* NaSbSeTe (P3m1, no. 156): PET-OMat-S (machine-learned potential) (remark: doubtful: it relaxed to a cell whose proportions differ from the given one's by over 8%) C11 29.98 GPa, C12 35.50 GPa, C13 13.10 GPa, C33 16.88 GPa, C44 5.07 GPa
* YSc4InN6 (Amm2), -2.4% biaxial strain in the (001) plane: DFT-r2SCAN unit cell dimension a 4.505 Å, unit cell dimension b 11.05 Å, c 6.752 Å, density ρ 4.618 g cm⁻³, mean distance to the closest neighbouring atom 2.153 Å, distance from indium to the closest atom in its first coordination shell 2.223 Å
* zirconium(IV) selenide (P4_2/nmc, no. 137): HSE06@PBE calculated electronic band gap 1.18 eV [experimental value: ZrSe2 (1T, P-3m1): band gap 1.1 eV]
* As5O9Rb3 (P31m, no. 157): MACE-MPA-0 (machine-learned potential) (remark: without LO-TO splitting) highest-frequency Γ mode without LO–TO splitting 802 cm⁻¹
* ordered TiTa0.5Nb0.5Ru2 (P4/mmm, no. 123): PET-OMat-S (machine-learned potential) average volume per atom 15.4 Å³/atom
* CrTi2HfN4 (P2/m), +0.8% biaxial strain in the (001) plane: DFT (LDA) net magnetic moment μ 0.13 Bohr magnetons per atom
* cadmium thiochromite thiospinel, (001) plane strained biaxially by +1%, remaining dimensions unchanged: DFT-HSE06 net magnetic moment μ 0.86 Bohr magnetons per atom [experimental value: CdCr2S4 (spinel, Fd-3m): saturation moment per atom 0.793 μB (single crystal, 4.2 K, vapor transport grown)]
* MoVS3Te (P3m1): DFT (LDA) density of states N(E) averaged over approximately EF ± 0.2 eV 0.564 states/eV per atom, largest single-site spin moment (m_max) 0.000 μB, spin polarization near the Fermi level -29.34 %